First-principles data

Within RPBE on r2SCAN geometries, Na on Hf's site in amorphous Hf41Si11N48 (mean over sites) (remark: not checked against measurements; a learned potential made the glass; only 2 sites gave a value; sites were chosen for an easy hop of the host's atom) is found to have a ΔE‡ for the hop into a neighboring Hf vacancy of 0.29 eV and a ΔQ relative to Hf self-diffusion (ΔE_m − E_b, vacancy mechanism, E_b > 0 for attraction) of -0.80 eV.